According to HSE06-D3(BJ)//r²SCAN+rVV10, the reaction HfCl4 → HfCl3* + Cl* at a full inhibitor layer of benzoic acid (bound by PhCOOH + OH* → C7H5O2* + H2O; 5.0 per nm²) on OH-terminated amorphous HfO2 (6.7 OH nm⁻²) (1.19 nm² cell) (remark: not checked against measurements; a higher saddle may lie on the way; one patch of a glass that a learned potential made) has an ETS relative to the separated reactants of 2.02 eV, a ΔE‡ (from the adsorbed state) of 2.56 eV and a shift of the transition-state energy by the inhibitor, inhibited less uninhibited surface, each at its best site of 4.39 eV.

At the rev-vdW-DF2//r²SCAN+rVV10 level, the reaction Ru(acac)2(CO)2 → C12H13O6Ru* + H* (by C-H scission, with the H going to the surface's N; Ru(acac)2(CO)2 = bis(acetylacetonato)dicarbonylruthenium) at a full inhibitor layer of bis(dimethylamino)dimethylsilane (bound by SiMe2(NMe2)2 → SiC4H12N* + C2H6N*; 1.1 per nm²) on bare TiN(100) (1.78 nm² cell) (remark: not checked against measurements) shows an ETS relative to the separated reactants of 0.75 eV, a ΔE‡ (from the adsorbed state) of 1.57 eV, a shift of the transition-state energy by the inhibitor, inhibited less uninhibited surface, each at its best site of 2.28 eV and a ΔE_rxn (separated reactants → adsorbed products) of 0.60 eV.